DFT-PBEsol run on Co substituting for Rh at the Σ3 (111)[1-10] symmetric tilt grain boundary in RhAl with the CsCl structure, solute concentration at the boundary of 1 atom/0.61 nm² (remark: not checked against measurements) finished: solute binding energy at the most stable site relative to a substitutional site in bulk RhAl, negative if bound = 0.10 eV
ωB97X-D3(BJ) run on gaseous Cu(hfac)(vtms), name: (hexafluoroacetylacetonato)(vinyltrimethylsilane)copper finished: net atomic charge of copper in the Hirshfeld scheme = 0.46 e, Hirshfeld charge on the hexafluoroacetylacetonato ligand = -0.46 e, Hirshfeld charge on the vinyltrimethylsilane ligand = 0.01 e